* H-terminated Si$_{0.5}$Ge$_{0.5}$(100)-(2×1) with one H per dimer atom, etch step (*Si)Si(OH)3 + H2O(g) → *SiH + Si(OH)4(g) (H2O breaking the last Si-Si back bond; once the site has reacted with 2 H2O), Si center with initial d(Si–O) = 1.63, 1.64, 1.64 Å and d(Si–Si) = 2.35 Å, breaking the 2.35 Å bond, cell area 1.22 nm²: rev-vdW-DF2//r2SCAN+rVV10 (remark: r2SCAN+rVV10 missed its lab check on barriers; one random arrangement of the alloy) barrier height ΔE‡ above the adsorbed pre-reaction complex 1.29 eV, relative TS energy (separated reactants = 0) 0.87 eV
* (001)-oriented polar orthorhombic Hf$_{0.5}$Zr$_{0.5}$O$_2$ (space group Pca2_1) between short-circuited oxygen-terminated IrO$_2$(100) electrodes, 8 cation planes thick, ordered alloy, rutile IrO2 strained to fit the film, abrupt single-domain model, polarization counted from cubic fluorite, with 1/2 O removed for each outermost cation at its top interface, polarized toward the top interface, planes counted from the interface that the polarization points away from: r2SCAN+rVV10 (remark: not checked against measurements; an electrode reconstructed; the film became distorted at an interface) cation ⟨q$_{Bader}$⟩ in cation layer 1 2.65 e, cation ⟨q$_{Bader}$⟩ in cation layer 2 2.67 e, cation ⟨q$_{Bader}$⟩ in cation layer 3 2.67 e, cation ⟨q$_{Bader}$⟩ in cation layer 4 2.67 e, cation ⟨q$_{Bader}$⟩ in cation layer 5 2.67 e, cation ⟨q$_{Bader}$⟩ in cation layer 6 2.67 e
* (001)-oriented polar orthorhombic Hf$_{0.5}$Zr$_{0.5}$O$_2$ (space group Pca2_1) between short-circuited titanium-terminated TiN(111) electrodes, 8 cation planes (ordered alloy), rock-salt TiN under strain to fit the film, abrupt single-domain interfaces, polarization taken relative to cubic fluorite, Ru for the metal of the electrode's first plane at the top interface, polarized away from the top interface: RPBE on r2SCAN+rVV10 geometries (remark: not checked against measurements; the film became distorted at an interface; the reference film became distorted at an interface) modification-induced shift of the top electron barrier height relative to the unmodified interface 0.37 eV
* amorphous Ga-Zn oxide (Ga:Zn = 5:1), O atom (neighbours Ga at 1.83 Å (which has 4 O), Ga at 1.91 Å (5 O), Zn at 2.03 Å (5 O)), defect-free, quenched sample 6, 1 eV broadening, energy scale calibrated to ZnO's measured peak: r2SCAN with half a core hole (remark: not checked against measurements; a learned potential made the glass) peak absorption cross section at the oxygen K edge (1st peak out of 4) 1.25 Mb, peak absorption cross section at the oxygen K edge (2nd peak out of 4) 0.95 Mb, O K-edge absorption cross section at the 3rd of 4 peaks 0.68 Mb, O K-edge absorption cross section at the 4th of 4 peaks 0.51 Mb
* reaction Mo(N(CH3)2)* → Mo* + N(CH3)2* on Mo/Si-terminated tetragonal MoSi2(110): rev-vdW-DF2 Mo-N bond length in the transition state (breaking bond) 3.25 Å, modulus of the imaginary harmonic frequency of the transition structure on a rigid slab 48 cm⁻¹, net charge on the adsorbate at the saddle point (Bader partitioning) -0.46 e, zero-point energy contribution to the forward activation barrier -0.02 eV
* ordered Hf$_{0.5}$Zr$_{0.5}$O$_2$ (space group Pc), C$_\text{O}$–H$_\text{i}$ complex, on the O sublattice with 1 Hf and 2 Zr neighbours, average bond length 2.11 Å, total magnetization 0 μB for q = +3 and 1 μB for q = +2, in a metastable structure at q = +2: HISS (remark: it has rearranged away from the named sites; one charge is never the lowest (negative U); the carrier changes its orbital on the way; from an extrapolated curve; such barriers missed their lab check, and real ones can be far lower) electron capture barrier E$_b$ (classical, CCD, initial charge state q = +3) 0.00 eV
* ordered AlSb$_{0.5}$As$_{0.5}$ (space group P$\bar{4}$m2), Ru$_\text{Al}$ center, ordered alloy: DFT-HSE06 shortest Ru–As separation, defect charge +1 2.39 Å, off-centre displacement of the Ru atom at charge +1 0.10 Å, shortest Ru–As separation, defect charge 0 2.42 Å, off-centre displacement of the Ru atom at charge 0 0.21 Å, shortest Ru–As separation, defect charge -1 2.41 Å, off-centre displacement of the Ru atom at charge -1 0.35 Å
* gaseous InMe2(CH2tBu), name: dimethyl(neopentyl)indium: G0W0@ωB97X-D3(BJ)//ωB97X-D3(BJ) (remark: not checked against measurements) negative of the energy of occupied level 8 relative to vacuum, counted from the highest, degenerate levels grouped 13.7 eV, negative of the energy of occupied level 9 relative to vacuum, counted from the highest, degenerate levels grouped 14.0 eV, negative of the energy of occupied level 10 relative to vacuum, counted from the highest, degenerate levels grouped 15.2 eV, negative of the energy of occupied level 11 relative to vacuum, counted from the highest, degenerate levels grouped 17.6 eV, negative of the energy of occupied level 12 relative to vacuum, counted from the highest, degenerate levels grouped 21.1 eV, negative of the energy of occupied level 13 relative to vacuum, counted from the highest, degenerate levels grouped 21.5 eV
* bare anatase TiO2(001), etch step *TiCl + HCl(g) → *TiCl-Cl + H (on 1 O) (HCl splitting its H-Cl bond; once the site has reacted with 1 HCl), 1.28 nm² cell: r2SCAN+rVV10 (remark: not checked against measurements; a barrierless path may exist; a higher saddle may lie on the way; other bonds change too; the product isn't quite the equation's; the saddle covers only a later part of the step; the saddle covers only part of the step; the surface is metastable, as it has a lower form) reverse reaction barrier 0.75 eV
* [Sn(C$_2$O$_4$)$_2$(H$_2$O)$_2$](aq), octahedral, singlet, ligand bound by 4 carboxyl O; ligand, in any protonation state: oxalate: ωB97M-V/SMD//B3LYP-D4 with no outer waters HOMO level -10.617 eV, LUMO eigenvalue (state may have diffuse character) -0.125 eV, gas-to-solution transfer energy (continuum solvent model) -318.1 kJ/mol, molecular electric dipole moment 22.50 D
* (Al, P)-codoped t-HfO$_2$ (P42/nmc) with dopants on 9.38% and 9.38% of cation sites, respectively, fully relaxed Hf$_{26}$Al$_3$P$_3$O$_{64}$ supercell, one special quasi-random structure: DFT-PBEsol (remark: the same calculation in r2SCAN+rVV10 missed its lab check; the tetragonal cell is distorted, and is tetragonal only on average; the cell is held, and may deform if free; linear only in small fields) average clamped static dielectric constant 26.2, lowest principal low-frequency permittivity at constant strain, electronic plus ionic 22.0, intermediate principal value of the clamped static dielectric tensor 25.3, largest principal static dielectric constant at fixed strain 31.3
* diamond cubic Si (space group Fd-3m), Pt on Si's site next to Sb on Si's site, in its lowest form at each charge: DFT-HSE06 (remark: the spin is unsure) hydrostatic strain-induced shift in formation energy for charge state q = 0 at ΔV/V = -1.5% 95 meV, hydrostatic strain-induced shift in formation energy for charge state q = 0 at ΔV/V = +1.5% -94 meV, E$_f$(ε) − E$_f$(0) for charge state q = 0, biaxial strain ε = -2% in the (001) plane, most favorable orientation -44 meV, E$_f$(ε) − E$_f$(0) for charge state q = 0, biaxial strain ε = +2% in the (001) plane, most favorable orientation -354 meV, strain-induced shift in formation energy for the lowest-energy defect orientation, uniaxial stress along [110], -1% strain, q = 0 -58 meV, strain-induced shift in formation energy for the lowest-energy defect orientation, uniaxial stress along [110], +1% strain, q = 0 -110 meV
* one additional He atom incorporated in an amorphous Ti$_{35}$Al$_{15}$N$_{50}$ matrix, average over simulation cells, without tunneling correction: r2SCAN + harmonic transition-state theory (remark: not checked against measurements; the glass itself settled at a site, which makes this unsure; leaves out a cell with no converged saddle; for H in metallic glasses such barriers are mostly above the measured ones; a learned potential made the glass; may be off by several orders of magnitude) lg(D/(m²·s⁻¹)) at 25 °C -40.5, lg(D/(m²·s⁻¹)) at 100 °C -33.6, lg(D/(m²·s⁻¹)) at 400 °C -21.6
* AsH$_3$ adsorbed on an amorphous Al$_2$O$_3$ surface carrying 7.2 F per nm², adsorbed without dissociation, 0.90/nm²: r2SCAN+rVV10 (remark: one small patch, and a learned potential made the glass; the surface is metastable, as it has a lower form) shortest As_ads–Al_surf bond distance 2.66 Å, largest change in As-H bond length on adsorption -0.018 Å
* 4H-SiC:Te (P63mc, 1.56% of C sites, [Te] = 7.6×10²⁰ cm⁻³), periodic array of neutral dopants, hexagonal site beside 4 Si, at the undoped r2SCAN lattice, site symmetry m, no SOC: LAK on r2SCAN geometries (remark: not checked against measurements; another form is close in energy, and other methods may prefer it; one dopant per cell can't show mixed charge states) host-band free-carrier count per dopant 0.00
* ZrSiO$_4$ (amorphous), reaction Si-O + H2 → Si-H + H-O of one molecule with one Si-O bond, at a representative 1.67 Å Si–O bond, with the attacked Si coordinated by 4 O, and the leaving O by 1 Si and 2 Zr at 126° and 129° to that bond: PBE0-D3(BJ) on r2SCAN+rVV10 geometries (remark: barely checked against measurements; a learned potential made the glass; probably about 0.2 eV too low, to judge by coupled cluster on molecules; the search is unsure in glasses with a metal; includes the molecule's move from another atom, where it may react more easily) activation energy E$_a$ from the lowest-energy pre-reaction state at the bond 2.36 eV
* amorphous In-Ga-Zn oxide (In:Ga:Zn = 2:1:3), In atom (bonded to 5 O; to 6 O without the defect; 2.43 Å from the defect) at an O vacancy (charge 0; the missing O was bonded to 2 In, 1 Ga and 1 Zn; nearest metals In at 2.3 Å, In at 2.4 Å, Zn at 2.5 Å, Ga at 3.0 Å and Zn at 3.2 Å): DFT-r2SCAN (remark: such values missed their lab check, which had only other elements; a learned potential made the glass) ¹¹⁵In nuclear quadrupole coupling constant (C_Q) 296 MHz, asymmetry parameter η of the electric field gradient tensor 0.38
* AlIr (space group Pm$\bar{3}$m), sodium diffusing by the vacancy mechanism, Ir-site substitutional–vacancy pair, vacancy also on the Ir site: DFT-r2SCAN Bader atomic charge of sodium in the transition-state configuration 0.73 e, Na magnetic moment at the saddle point 0 μ_B, transition-state relaxation volume 7.8 Å^3, d$_{min}$(Na-Al) at the TS 2.64 Å, d$_{min}$(Na-Ir) at the TS 2.85 Å
* amorphous phase of In-Ga-Zn-O with 5:1:6 cation stoichiometry, Zn atom (bonded to 4 O; 3.27 Å from the defect) at an O vacancy with one H 2.6 Å away (charge -1; as H on metal; the missing O was bonded to 2 In and 2 Zn; the metals nearest to the vacant site are In at 1.6 Å, In at 1.9 Å, Zn at 2.6 Å, Zn at 2.7 Å and Zn at 2.9 Å): HSE06 on r2SCAN geometries (remark: such values missed their lab check; a learned potential made the glass; it may ionize in a larger cell; metals trap two of the electrons, and in HSE06 such forms are almost never as stable as charge +1) C_Q(⁶⁷Zn) 21.9 MHz
* amorphous InGaO_x (In/Ga = 1/2), Ga atom (with a share of the trapped electrons; neighbours O at 1.82, 1.98 and 1.99 Å; nearest metal Ga at 2.42 Å; 1.44 Å from the defect) at an O vacancy (charge 0; the missing O was bonded to 3 Ga; nearest metals Ga at 1.4 Å, Ga at 1.6 Å, Ga at 2.3 Å, In at 3.2 Å and In at 3.7 Å): HSE06 on r2SCAN geometries (remark: such values missed their lab check; a learned potential made the glass; includes a lasting rearrangement of the glass) ⁷¹Ga NMR quadrupolar coupling parameter C_Q -30.6 MHz, asymmetry parameter η of the electric field gradient tensor 0.29
* amorphous GaZnO_x (Ga/Zn = 2/1), O atom (bonded to 2 Ga and 1 Zn; 3.78 Å from the defect) at interstitial H (charge +1; as a hydroxyl; nearest metals Zn at 2.3 Å, Ga at 2.4 Å, Zn at 2.5 Å, Ga at 2.7 Å and Ga at 3.2 Å): LAK on r2SCAN geometries (remark: such values missed their lab check; a learned potential made the glass; includes a lasting rearrangement of the glass; the sign means little, as η is near 1) ¹⁷O quadrupolar coupling constant C_Q 4.52 MHz
* the reaction N2H4* → 2 NH2* on Mo(110) precovered with 12.5 CO per nm², 1.12 nm² cell: r2SCAN+rVV10//rev-vdW-DF2 (remark: the same calculation in rev-vdW-DF2 missed its lab check on clean surfaces' barriers) activation energy from the adsorbed reactant 1.57 eV, activation barrier for the back reaction starting from separately adsorbed products 3.37 eV, ΔE$_{TS}$ relative to the clean surface (gas-phase reference for both) 0.92 eV
* monoclinic Ga$_2$O$_3$, Li$_\text{Ga}$–Si$_\text{Ga}$ complex, charge +1, at a 4-fold site of Ga, C1 symmetry, atom: the defect's Si, with 4 O as neighbours: DFT-r2SCAN highest local vibrational mode (LVM) frequency with only this atom allowed to move 693 cm⁻¹, middle principal Einstein frequency of the atom with the rest of the lattice held fixed 610 cm⁻¹, single-atom vibrational frequency in the softest direction with all other atoms frozen 589 cm⁻¹
* HI adsorbed on the clean m-HfO$_2$($\bar{1}$11) surface, adsorbed without dissociation, 0.76/nm²: HSE06-D3//r2SCAN+rVV10 (remark: not checked against measurements; at best metastable, as a reacted form is lower in r2SCAN+rVV10) adsorbate binding energy E$_b$ (more negative = stronger binding) -0.65 eV